Calculated properties

Calculations on gaseous AlMe(OiPr) (name: isopropoxo(methyl)aluminium) with binary-encounter-Bethe (BEB) theory on G0W0 levels//ωB97X-D3(BJ) (remark: this method missed its lab check) yield a peak total electron-impact ionisation cross-section of 17.2 Å².